Computed values

Crystal, System, Theory, Remark, Isotropic HFCC for ¹³C [MHz], ¹³C anisotropic hyperfine parameter b (A∥ = a + 2b) [MHz], Atomic spin population (Voronoi partitioning) [electrons], s-orbital spin population in the atom's PAW sphere [electrons], Atomic p spin population ρp (PAW sphere) [electrons]
4H-SiC, "Be_C, 4H polytype, charge +1, spin 3/2, on the quasi-cubic site of C, about C3v symmetry, nucleus: C with 4 Si at 1.87 to 1.89 Å, 3.17 Å from the atom with the most spin, mean of 3 alike", HSE, this charge is never the stable one, 5.05, 1.93, 0.053, 0.003, 0.030
cubic diamond (C), "Tc_C, charge +1, spin 1, about Td symmetry, nucleus: C with 4 C at 1.51 to 1.56 Å, 2.58 Å from the atom with the most spin, mean of 12 alike", HSE, -, 16.5, 2.00, 0.025, 0.005, 0.015